Simulation summary

Sn3CuAu4 (Pmm2) / optPBE-vdW / atomic volume: 22.5 A^3/atom